First-principles data

[WC] Ag₂S₂Sr in I4/mmm, tetragonal: electron band mass = 0.14 mₑ